Relaxed structures from a DFT study of these cases:
- a regular Ge-Ge bond with added F near the interface of GeO2 on Ge(001)
- a regular Ge-Ge bond near the interface of GeO2 on Ge(001)

They can include metastable forms and reference structures, such as a clean host or a free molecule. Learned potentials proposed many of the starting structures, and made any amorphous part.

A periodic cell (FGe124H6O63, net moment 1 μB), relaxed in r2SCAN:
194
Lattice="11.3532 0 0 0 11.3532 0 0.4811 -0.3806 28.5721" pbc="T T T"
H 4.337 9.279 0.049
O 4.994 4.822 0.107
O 5.786 0.556 0.578
O 3.149 2.817 0.824
O 8.57 8.223 0.783
H 11.138 5.42 1.014
Ge 7.206 1.359 1.302
Ge 2.025 7.425 1.271
Ge 9.755 9.466 1.305
Ge 1.958 1.64 1.446
Ge 4.27 4.018 1.509
Ge 10.171 4.352 1.518
Ge 3.853 9.161 1.476
Ge 7.442 7.104 1.645
Ge 0.188 8.382 2.647
Ge 8.595 11.181 2.644
Ge 2.932 5.626 2.742
Ge 3.045 11.166 2.703
Ge 0.165 2.743 2.751
Ge 5.908 2.776 2.824
Ge 5.724 8.347 2.847
Ge 8.73 5.585 3.015
Ge 10.059 1.254 4.081
Ge 1.512 9.866 4.14
Ge 4.481 1.243 4.151
Ge 1.539 4.189 4.186
Ge 7.175 9.85 4.16
Ge 7.249 4.158 4.307
Ge 4.387 6.898 4.268
Ge 10.205 7.033 4.254
Ge 3.008 2.712 5.526
Ge 8.695 2.676 5.599
Ge 2.949 8.409 5.576
Ge 8.664 8.445 5.56
Ge 0.102 11.244 5.581
Ge 5.801 5.533 5.706
Ge 0.187 5.572 5.682
Ge 5.841 11.241 5.657
Ge 1.557 1.318 6.961
Ge 10.09 4.124 7.026
Ge 7.259 7.013 7.003
Ge 4.387 9.807 7.012
Ge 10.055 9.835 7.027
Ge 7.272 1.295 7.053
Ge 4.383 4.088 7.055
Ge 1.594 6.992 7.068
Ge 2.963 -0.106 8.399
Ge 0.166 2.714 8.44
Ge 8.655 5.568 8.412
Ge 5.825 8.402 8.442
Ge 11.483 8.406 8.441
Ge 5.828 2.699 8.462
Ge 2.996 5.545 8.479
Ge 8.669 11.236 8.487
Ge 4.375 1.286 9.847
Ge 7.242 4.162 9.834
Ge 10.06 6.977 9.846
Ge 1.569 9.824 9.831
Ge 10.109 1.301 9.878
Ge 1.564 4.121 9.887
Ge 4.43 6.971 9.876
Ge 7.23 9.817 9.884
Ge 8.681 2.772 11.246
Ge 5.767 -0.127 11.281
Ge 11.533 -0.136 11.288
Ge 2.992 2.698 11.32
Ge 5.831 5.538 11.3
Ge 11.481 5.563 11.268
Ge 3 8.421 11.265
Ge 8.647 8.38 11.302
Ge 7.185 1.377 12.582
Ge 1.569 6.989 12.64
Ge 1.606 1.234 12.74
Ge 4.405 4.138 12.739
Ge 10.085 4.161 12.709
Ge 7.217 6.958 12.724
Ge 10.119 9.79 12.684
Ge 4.377 9.822 12.751
Ge 8.575 -0.091 13.904
Ge 11.532 2.704 14.077
Ge 2.945 5.585 14.111
Ge 11.516 8.316 14.14
Ge 5.819 2.7 14.168
Ge 8.671 5.591 14.161
Ge 5.775 8.365 14.158
Ge 2.984 -0.161 14.282
Ge 9.991 1.272 15.308
Ge 7.341 9.78 15.365
Ge 1.59 4.11 15.505
Ge 7.221 4.181 15.55
Ge 4.261 7.019 15.618
Ge 10.062 6.995 15.618
Ge 4.48 1.242 15.669
Ge 1.554 9.675 15.671
Ge 11.362 -0.1 16.729
F 1.371 1.146 16.671
Ge 9.338 9.153 16.654
Ge 8.897 2.885 16.765
Ge 11.3 5.281 16.884
Ge 5.619 5.465 16.916
Ge 6.022 11.106 16.884
Ge 3.278 3.011 16.967
O 10.078 4.069 17.289
Ge 2.948 8.384 17.301
O 4.488 4.23 17.501
H 6.895 0.608 17.8
H 0.538 5.605 18.238
O 6.321 6.437 18.236
O 8.411 8.861 18.183
O 8.432 2.157 18.317
O 10.822 0.24 18.389
Ge 4.694 9.74 18.406
O 2.555 2.563 18.509
O 2.095 7.392 18.579
O 3.968 -0.236 19.262
O 10.67 7.5 19.344
O 6.853 3.976 19.613
O 1.137 9.725 19.61
Ge 9.212 8.452 19.669
O 5.489 8.761 19.669
Ge 8.324 3.02 19.825
Ge 6.376 7.258 19.787
Ge 0.955 7.992 19.784
Ge 11.144 10.813 19.904
O 9.78 3.925 20.127
Ge 2.713 3.054 20.162
O 3.96 4.255 20.332
O 7.98 7.527 20.472
O 9.776 9.886 20.517
O 1.26 3.87 20.657
Ge 5.618 4.452 20.78
Ge 4.025 0.263 20.923
O 11.638 0.695 21.002
O 5.747 6.176 21.036
O 2.987 1.638 21.143
O 8.111 1.914 21.16
O 5.675 0.678 21.34
Ge 11.021 3.895 21.354
O 1.23 7.596 21.468
O 3.514 10.269 21.9
Ge 6.643 1.904 22.114
O 10.841 5.428 22.132
O 5.958 3.516 22.219
O 10.721 2.721 22.604
O 5.692 8.45 22.576
Ge 11.297 1.076 22.669
Ge 0.408 6.745 22.773
O 10.108 -0.036 23.243
Ge 4.424 9.526 23.183
O 10.443 7.586 23.616
O 1.334 0.984 23.728
O 7.048 1.509 23.748
O 3.443 2.881 23.661
O 7.704 6.432 23.692
Ge 6.114 7.189 23.745
O 4.665 6.158 23.935
O 1.693 6.276 23.873
H 3.944 3.597 24.071
O 3.224 8.648 24.101
O 5.033 10.844 24.163
Ge 3.181 6.954 24.528
Ge 6.585 0.093 24.648
Ge 2.127 2.262 24.619
Ge 9.236 6.738 24.596
O 7.941 10.339 24.616
Ge 9.54 -0.287 24.883
O 0.998 3.565 24.882
O 10.037 5.26 25.102
O 6.023 8.232 25.169
O 10.473 9.771 25.57
H 9.512 0.972 25.723
Ge 11.234 4.323 25.97
O 8.729 7.623 26.035
O 2.81 1.556 26.067
O 6.441 0.67 26.296
O 3.085 6.708 26.262
Ge 7.083 8.006 26.522
O 1.7 10.204 26.463
O 10.378 3.013 26.778
O 0.459 7.737 26.916
Ge 11.533 9.455 26.889
Ge 2.657 0.159 27.084
O 0.85 5.112 27.21
O 6.375 6.601 27.277
Ge 1.74 6.63 27.41
O 6.9 9.443 27.506
O 4.196 10.769 27.463
Ge 5.937 10.929 27.549
O 8.104 4.343 27.641
Ge 9.349 3.223 28.195
Ge 6.937 5.405 28.428
O 10.813 9.922 28.422
O 1.77 0.628 28.519
O 8.603 1.647 28.508

A periodic cell (FGe124H6O63, net moment 1 μB), relaxed in r2SCAN:
194
Lattice="11.3532 0 0 0 11.3532 0 0.4811 -0.3806 28.5721" pbc="T T T"
O 5.002 4.818 0.11
H 4.349 9.272 0.051
O 5.809 0.513 0.571
O 3.154 2.817 0.826
O 8.576 8.233 0.784
H 11.143 5.418 1.01
Ge 7.208 1.352 1.293
Ge 2.028 7.423 1.269
Ge 9.761 9.473 1.308
Ge 1.96 1.642 1.446
Ge 4.275 4.019 1.513
Ge 10.173 4.351 1.513
Ge 3.857 9.16 1.475
Ge 7.443 7.11 1.633
Ge 0.193 8.385 2.646
Ge 8.602 11.187 2.648
Ge 2.937 5.63 2.744
Ge 3.048 11.167 2.701
Ge 0.168 2.748 2.752
Ge 5.911 2.77 2.82
Ge 5.729 8.35 2.846
Ge 8.73 5.589 3.005
Ge 10.065 1.26 4.086
Ge 1.517 9.87 4.141
Ge 4.483 1.245 4.151
Ge 1.542 4.194 4.186
Ge 10.206 7.036 4.25
Ge 7.178 9.856 4.16
Ge 7.254 4.16 4.301
Ge 4.393 6.904 4.269
Ge 3.012 2.718 5.527
Ge 8.701 2.686 5.601
Ge 2.955 8.416 5.578
Ge 8.667 8.45 5.559
Ge 0.108 11.249 5.585
Ge 5.808 5.538 5.705
Ge 0.191 5.58 5.681
Ge 5.847 11.248 5.658
Ge 1.562 1.328 6.965
Ge 10.095 4.135 7.03
Ge 7.265 7.02 7.006
Ge 4.394 9.816 7.015
Ge 10.056 9.84 7.028
Ge 7.277 1.305 7.054
Ge 4.387 4.096 7.055
Ge 1.598 7 7.069
Ge 2.971 -0.095 8.402
Ge 0.173 2.728 8.446
Ge 8.662 5.58 8.418
Ge 5.834 8.413 8.446
Ge 11.481 8.408 8.442
Ge 8.67 -0.111 8.49
Ge 5.835 2.711 8.463
Ge 3.003 5.556 8.481
Ge 4.386 1.3 9.849
Ge 7.246 4.177 9.838
Ge 1.567 9.833 9.82
Ge 10.112 1.311 9.876
Ge 1.569 4.141 9.895
Ge 4.441 6.979 9.878
Ge 10.066 6.983 9.864
Ge 7.233 9.829 9.896
Ge 8.681 2.78 11.244
Ge 2.995 8.428 11.247
Ge 5.771 -0.111 11.293
Ge 11.535 -0.13 11.283
Ge 3.003 2.717 11.316
Ge 5.843 5.553 11.317
Ge 11.486 5.571 11.295
Ge 8.651 8.39 11.314
Ge 7.192 1.399 12.597
Ge 1.615 1.246 12.72
Ge 4.412 4.15 12.749
Ge 10.079 4.152 12.725
Ge 1.579 7.015 12.653
Ge 7.231 6.973 12.749
Ge 4.355 9.829 12.733
Ge 10.122 9.803 12.692
Ge 8.656 -0.003 13.913
Ge 11.536 2.679 14.08
Ge 2.962 5.608 14.119
Ge 5.746 8.387 14.14
Ge 5.839 2.734 14.191
Ge 8.685 5.586 14.185
Ge 0.261 8.431 14.157
Ge 2.971 -0.147 14.273
Ge 7.26 9.919 15.262
Ge 10.123 1.206 15.424
Ge 1.6 4.098 15.475
Ge 10.243 6.947 15.529
Ge 4.485 1.237 15.641
Ge 7.239 4.194 15.61
Ge 4.27 7.044 15.633
Ge 1.498 9.863 15.784
F 7.429 7.171 16.631
Ge 8.732 8.546 16.569
Ge 8.933 2.856 16.775
Ge 10.673 10.609 16.816
Ge 5.996 -0.226 16.91
Ge 3.284 2.996 16.905
Ge 11.351 5.241 16.908
Ge 5.628 5.51 16.978
O 10.049 4.114 17.286
Ge 2.922 8.419 17.283
O 4.495 4.182 17.378
H 6.885 0.643 17.796
O 8.432 2.153 18.328
H 0.57 5.576 18.265
O 8.387 9.011 18.252
O 10.785 0.155 18.387
O 2.491 2.538 18.428
Ge 4.689 9.716 18.422
O 2.052 7.412 18.539
O 5.789 6.245 18.584
O 3.963 -0.241 19.25
O 10.632 7.506 19.301
O 6.937 4.036 19.66
Ge 9.181 8.442 19.692
O 5.514 8.812 19.726
O 1.113 9.716 19.667
Ge 8.358 3.012 19.842
Ge 0.923 7.984 19.767
Ge 6.282 7.256 19.924
Ge 11.097 10.786 19.932
Ge 2.731 3.036 20.086
O 9.858 3.852 20.095
O 4.015 4.212 20.202
O 7.962 7.448 20.434
O 1.312 3.878 20.64
O 9.758 9.833 20.593
Ge 5.633 4.461 20.772
Ge 4.028 0.251 20.913
O 11.604 0.694 20.997
O 2.995 1.636 21.092
O 8.118 1.908 21.174
O 5.773 6.157 21.236
O 5.683 0.643 21.333
Ge 11.072 3.87 21.342
O 1.217 7.544 21.435
O 3.505 10.274 21.904
Ge 6.634 1.886 22.104
O 10.842 5.401 22.108
O 5.908 3.475 22.193
O 5.671 8.437 22.539
O 10.768 2.721 22.613
Ge 11.303 1.064 22.676
Ge 0.389 6.726 22.757
Ge 4.42 9.514 23.178
O 10.104 -0.034 23.254
O 3.443 2.857 23.646
O 7.687 6.382 23.649
O 10.408 7.566 23.575
O 1.344 0.962 23.728
O 7.035 1.5 23.743
Ge 6.084 7.122 23.663
O 4.619 6.122 23.906
O 1.661 6.278 23.878
H 3.93 3.597 24.029
O 3.21 8.635 24.08
O 5.031 10.82 24.172
Ge 3.161 6.944 24.518
Ge 6.579 0.086 24.645
Ge 2.131 2.25 24.614
Ge 9.209 6.709 24.56
O 7.933 10.329 24.612
Ge 9.532 -0.302 24.89
O 1.011 3.559 24.883
O 10.038 5.247 25.074
O 5.998 8.169 25.098
O 10.462 9.75 25.571
H 9.503 0.951 25.74
Ge 11.232 4.318 25.956
O 8.699 7.596 25.994
O 2.813 1.552 26.066
O 6.432 0.666 26.293
O 3.074 6.708 26.255
Ge 7.046 7.976 26.462
O 1.689 10.211 26.46
O 10.375 3.01 26.768
O 0.454 7.739 26.936
Ge 11.527 9.455 26.892
Ge 2.651 0.16 27.085
O 0.837 5.112 27.202
O 6.353 6.583 27.254
Ge 1.734 6.624 27.408
O 6.864 9.414 27.445
O 4.187 10.77 27.477
Ge 5.931 10.913 27.537
O 8.11 4.348 27.636
Ge 9.351 3.222 28.188
Ge 6.936 5.41 28.415
O 10.811 9.933 28.423
O 1.767 0.634 28.52
O 8.598 1.649 28.5

A periodic cell (FGe124H6O63, charge +1), relaxed in r2SCAN:
194
Lattice="11.3532 0 0 0 11.3532 0 0.4811 -0.3806 28.5721" pbc="T T T"
O 4.979 4.82 0.106
H 4.314 9.283 0.056
O 5.761 0.571 0.583
O 3.139 2.806 0.824
O 8.561 8.208 0.779
H 11.128 5.413 1.023
Ge 7.193 1.354 1.308
Ge 2.012 7.424 1.283
Ge 9.745 9.452 1.306
Ge 1.951 1.629 1.446
Ge 4.258 4.011 1.508
Ge 10.161 4.343 1.524
Ge 3.84 9.155 1.486
Ge 7.431 7.092 1.647
Ge 8.577 11.163 2.643
Ge 0.152 2.727 2.748
Ge 2.916 5.614 2.741
Ge 0.17 8.373 2.656
Ge 3.03 11.158 2.711
Ge 5.893 2.769 2.826
Ge 5.711 8.331 2.847
Ge 8.716 5.573 3.018
Ge 10.043 1.238 4.08
Ge 1.497 9.856 4.146
Ge 4.467 1.234 4.155
Ge 1.523 4.173 4.186
Ge 7.158 9.832 4.165
Ge 7.235 4.147 4.311
Ge 4.37 6.885 4.268
Ge 10.187 7.019 4.263
Ge 2.99 2.698 5.526
Ge 8.678 2.66 5.593
Ge 2.931 8.395 5.574
Ge 8.641 8.423 5.565
Ge 11.437 11.232 5.582
Ge 5.782 5.518 5.703
Ge 0.169 5.553 5.68
Ge 5.825 11.226 5.654
Ge 1.541 1.305 6.967
Ge 10.07 4.103 7.026
Ge 7.232 6.99 7.016
Ge 4.367 9.795 7.013
Ge 10.031 9.818 7.023
Ge 7.255 1.28 7.051
Ge 4.365 4.074 7.055
Ge 1.574 6.976 7.065
Ge 0.147 2.7 8.438
Ge 8.63 5.533 8.411
Ge 5.793 8.386 8.441
Ge 11.455 8.385 8.425
Ge 2.946 11.232 8.399
Ge 5.808 2.678 8.451
Ge 2.973 5.529 8.47
Ge 8.646 11.216 8.478
Ge 4.361 1.274 9.85
Ge 7.222 4.12 9.845
Ge 10.039 6.949 9.835
Ge 1.535 9.804 9.817
Ge 10.09 1.275 9.87
Ge 1.549 4.108 9.887
Ge 4.39 6.956 9.88
Ge 7.201 9.802 9.879
Ge 8.659 2.709 11.248
Ge 5.748 -0.145 11.275
Ge 11.521 -0.148 11.276
Ge 2.974 2.683 11.311
Ge 5.796 5.508 11.276
Ge 11.46 5.547 11.252
Ge 2.933 8.402 11.253
Ge 8.618 8.352 11.269
Ge 7.174 1.319 12.625
Ge 1.582 1.227 12.743
Ge 4.379 4.127 12.734
Ge 10.084 4.11 12.677
Ge 7.188 6.934 12.689
Ge 1.516 6.969 12.669
Ge 4.301 9.826 12.716
Ge 10.086 9.763 12.651
Ge 8.623 -0.143 13.935
Ge 5.664 8.318 14.05
Ge 5.805 2.69 14.141
Ge 11.529 2.69 14.079
Ge 8.625 5.504 14.07
Ge 2.915 5.572 14.098
Ge 11.479 8.374 14.152
Ge 2.963 -0.151 14.29
Ge 7.124 9.808 15.276
Ge 9.989 1.261 15.351
Ge 1.632 4.072 15.524
Ge 7.231 4.133 15.54
Ge 10.151 6.777 15.517
Ge 4.236 7.006 15.601
Ge 4.474 1.284 15.672
Ge 1.542 9.661 15.723
Ge 8.557 8.312 16.5
Ge 11.513 0.042 16.747
F 1.475 1.237 16.709
Ge 8.885 2.858 16.796
Ge 5.671 5.497 16.832
Ge 5.985 -0.192 16.898
Ge 11.353 5.176 16.931
Ge 3.366 3.072 16.997
O 10.071 4.037 17.332
Ge 2.974 8.373 17.312
O 4.558 4.31 17.55
H 6.981 0.597 17.743
O 6.526 6.606 18.014
O 8.76 9.096 18.039
H 0.521 5.636 18.269
O 10.848 0.197 18.367
O 8.441 2.139 18.355
Ge 4.674 9.794 18.402
O 2.642 2.592 18.525
O 2.179 7.385 18.627
O 3.971 -0.195 19.279
O 10.773 7.515 19.31
O 6.876 4.019 19.566
Ge 9.349 8.496 19.602
O 5.583 8.817 19.585
O 1.207 9.745 19.616
Ge 6.434 7.296 19.653
Ge 8.335 3.049 19.841
Ge 1.044 8.01 19.822
Ge 11.218 10.836 19.913
O 9.782 3.967 20.135
Ge 2.729 3.082 20.185
O 8.06 7.565 20.268
O 3.962 4.295 20.366
O 9.835 9.909 20.499
O 1.251 3.89 20.597
Ge 5.638 4.492 20.734
Ge 4.04 0.302 20.948
O 5.759 6.232 20.86
O 11.671 0.743 20.986
O 2.978 1.662 21.164
O 8.118 1.971 21.192
O 5.681 0.778 21.316
Ge 11.036 3.929 21.353
O 1.261 7.644 21.51
O 3.562 10.271 21.884
Ge 6.644 1.979 22.14
O 10.88 5.473 22.11
O 6.005 3.615 22.2
O 10.753 2.748 22.596
O 5.723 8.456 22.59
Ge 11.347 1.11 22.671
Ge 0.442 6.764 22.809
O 10.175 -0.024 23.231
Ge 4.456 9.537 23.189
O 10.477 7.602 23.646
O 1.399 1.017 23.702
O 3.478 2.931 23.686
O 7.74 6.474 23.703
O 7.014 1.586 23.777
Ge 6.152 7.229 23.794
O 1.741 6.277 23.877
O 4.709 6.188 23.962
H 3.979 3.636 24.113
O 3.253 8.664 24.107
O 5.057 10.883 24.131
Ge 6.598 0.132 24.65
Ge 2.165 2.286 24.634
Ge 9.267 6.755 24.628
Ge 3.215 6.972 24.551
O 7.964 10.397 24.561
Ge 9.566 -0.255 24.866
O 1.001 3.559 24.892
O 10.067 5.266 25.096
O 6.066 8.286 25.2
O 10.444 9.788 25.588
H 9.546 1.019 25.684
Ge 11.246 4.323 25.988
O 2.84 1.563 26.074
O 8.754 7.625 26.071
O 6.46 0.668 26.308
O 3.106 6.723 26.281
O 1.682 10.235 26.429
Ge 7.11 8.016 26.564
O 10.379 3.018 26.789
O 0.478 7.747 26.879
Ge 11.534 9.463 26.884
Ge 2.668 0.156 27.076
O 0.865 5.119 27.217
O 6.382 6.6 27.275
Ge 1.745 6.643 27.416
O 4.205 10.742 27.425
O 6.928 9.453 27.544
O 8.093 4.331 27.641
Ge 5.941 10.927 27.556
Ge 9.34 3.216 28.202
Ge 6.928 5.394 28.43
O 10.832 9.903 28.433
O 1.782 0.606 28.516
O 8.601 1.637 28.518

A periodic cell (FGe124H6O63, charge -1), relaxed in r2SCAN:
194
Lattice="11.3532 0 0 0 11.3532 0 0.4811 -0.3806 28.5721" pbc="T T T"
O 5.004 4.811 0.118
H 4.349 9.288 0.057
O 5.837 0.463 0.552
O 3.155 2.809 0.835
O 8.582 8.237 0.784
H 11.145 5.409 1.006
Ge 7.212 1.337 1.286
Ge 2.038 7.423 1.265
Ge 9.769 9.472 1.319
Ge 1.963 1.639 1.471
Ge 4.277 4.013 1.523
Ge 10.175 4.345 1.516
Ge 3.859 9.166 1.481
Ge 7.441 7.115 1.625
Ge 0.198 8.377 2.65
Ge 2.94 5.626 2.748
Ge 3.048 11.164 2.72
Ge 8.606 11.184 2.656
Ge 0.168 2.747 2.765
Ge 5.912 2.755 2.818
Ge 5.73 8.349 2.847
Ge 8.725 5.586 2.998
Ge 10.066 1.257 4.099
Ge 4.485 1.24 4.166
Ge 1.543 4.194 4.199
Ge 7.178 9.85 4.169
Ge 1.518 9.861 4.155
Ge 7.254 4.151 4.301
Ge 4.395 6.903 4.275
Ge 10.201 7.028 4.254
Ge 3.012 2.715 5.536
Ge 8.699 2.682 5.608
Ge 2.956 8.41 5.589
Ge 8.662 8.439 5.564
Ge 0.11 11.245 5.597
Ge 5.811 5.532 5.706
Ge 0.185 5.575 5.689
Ge 5.848 11.24 5.668
Ge 1.566 1.325 6.984
Ge 10.092 4.127 7.045
Ge 7.263 7.008 7.028
Ge 4.393 9.81 7.032
Ge 10.049 9.833 7.031
Ge 7.277 1.3 7.066
Ge 4.387 4.096 7.062
Ge 1.592 6.997 7.079
Ge 2.973 -0.101 8.417
Ge 8.66 5.561 8.437
Ge 11.469 8.404 8.442
Ge 0.172 2.725 8.46
Ge 5.835 2.71 8.464
Ge 3.001 5.555 8.483
Ge 5.827 8.403 8.462
Ge 8.672 11.235 8.492
Ge 1.552 9.824 9.826
Ge 4.393 1.304 9.862
Ge 10.112 1.298 9.89
Ge 1.571 4.149 9.909
Ge 7.245 4.152 9.866
Ge 4.427 6.972 9.9
Ge 10.063 6.978 9.878
Ge 7.238 9.822 9.907
Ge 5.79 -0.103 11.291
Ge 11.532 -0.14 11.293
Ge 3.009 2.726 11.317
Ge 8.677 2.735 11.267
Ge 5.837 5.54 11.315
Ge 11.498 5.587 11.306
Ge 2.949 8.413 11.252
Ge 8.643 8.377 11.324
Ge 1.604 1.268 12.723
Ge 7.218 1.347 12.669
Ge 10.081 4.152 12.704
Ge 1.556 7.026 12.73
Ge 4.33 9.845 12.684
Ge 10.125 9.788 12.71
Ge 4.414 4.147 12.768
Ge 7.208 6.96 12.758
Ge 8.621 -0.144 13.989
Ge 11.55 2.716 14.069
Ge 2.966 5.603 14.138
Ge 5.696 8.418 14.075
Ge 3.028 -0.088 14.231
Ge 5.853 2.73 14.19
Ge 8.712 5.583 14.152
Ge 11.515 8.404 14.232
Ge 10.023 1.302 15.353
Ge 7.301 9.693 15.362
Ge 1.612 4.114 15.521
Ge 7.232 4.226 15.594
Ge 4.292 7.057 15.635
Ge 4.532 1.251 15.681
Ge 10.087 6.993 15.663
Ge 1.642 9.813 15.694
Ge 7.933 7.701 16.646
Ge 11.268 -0.186 16.774
Ge 8.882 2.897 16.776
Ge 3.38 3.08 16.921
Ge 11.311 5.264 16.893
Ge 6.033 11.058 16.884
Ge 5.741 5.635 16.989
F 10.203 9.789 17.15
O 10.049 4.091 17.307
Ge 2.949 8.406 17.291
O 4.59 4.274 17.385
H 6.922 0.554 17.79
O 8.028 8.639 18.213
O 8.434 2.136 18.329
H 0.535 5.558 18.262
O 11.262 0.564 18.381
Ge 4.668 9.754 18.442
O 2.598 2.624 18.456
O 1.997 7.394 18.487
O 5.934 6.293 18.668
O 3.936 -0.199 19.264
O 10.549 7.551 19.298
O 1.1 9.711 19.532
Ge 9.12 8.554 19.56
O 7.053 4.098 19.69
Ge 0.859 7.99 19.693
Ge 8.424 3.002 19.841
O 5.413 8.842 19.785
Ge 11.207 10.908 19.805
Ge 6.368 7.391 19.983
Ge 2.831 3.131 20.106
O 9.97 3.765 20.064
O 4.1 4.329 20.224
O 9.676 10.114 20.163
O 7.984 7.729 20.628
O 1.404 3.944 20.691
Ge 5.733 4.538 20.773
Ge 4.055 0.301 20.921
O 0.415 0.608 21.052
O 3.099 1.738 21.12
O 8.16 1.923 21.19
O 5.724 0.655 21.333
Ge 11.146 3.853 21.341
O 5.902 6.224 21.298
O 1.146 7.587 21.378
O 3.5 10.356 21.938
Ge 6.662 1.913 22.097
O 10.836 5.377 22.099
O 5.952 3.508 22.177
O 5.649 8.478 22.497
O 10.838 2.684 22.595
Ge 11.378 1.03 22.691
Ge 11.709 6.742 22.705
O 10.168 -0.072 23.244
Ge 4.417 9.543 23.179
Ge 6.06 7.082 23.525
O 10.372 7.566 23.532
O 7.67 6.34 23.594
O 7.036 1.53 23.745
O 3.48 2.887 23.703
O 1.391 0.969 23.782
O 4.569 6.115 23.8
O 1.636 6.315 23.823
H 3.892 3.697 24.027
O 3.198 8.655 24.061
O 5.042 10.819 24.204
Ge 9.178 6.693 24.508
Ge 3.146 6.955 24.466
Ge 6.591 0.108 24.639
Ge 2.15 2.287 24.647
O 7.941 10.347 24.57
Ge 9.544 -0.308 24.869
O 1.015 3.591 24.878
O 10.025 5.247 25.046
O 5.966 8.09 25.008
O 10.428 9.739 25.597
H 9.52 0.963 25.694
Ge 11.219 4.336 25.945
O 8.658 7.575 25.941
O 2.805 1.613 26.123
O 3.067 6.684 26.2
O 6.456 0.669 26.294
Ge 6.994 7.934 26.386
O 1.659 10.278 26.431
O 10.372 3.022 26.759
O 0.488 7.767 26.919
Ge 11.53 9.476 26.896
Ge 2.645 0.189 27.099
O 0.813 5.139 27.193
O 6.326 6.557 27.226
Ge 1.75 6.631 27.387
O 6.811 9.379 27.361
O 4.181 10.784 27.459
Ge 5.928 10.899 27.513
O 8.11 4.348 27.638
Ge 9.353 3.222 28.188
Ge 6.93 5.412 28.406
O 10.826 9.935 28.436
O 1.767 0.618 28.549
O 8.6 1.646 28.494
